{"formula": "C₂H₅/Ru(0001) precovered with hfac at a density of 1.3 nm⁻²", "case": "1.59 nm² cell, hfac: hexafluoroacetylacetonate", "xc": "r²SCAN+rVV10//rev-vdW-DF2", "remark": "the same calculation in rev-vdW-DF2 missed its lab check on clean surfaces; the clean surface's cell may differ in width", "change in adsorption energy from the clean surface (positive if weaker) [eV]": -0.14}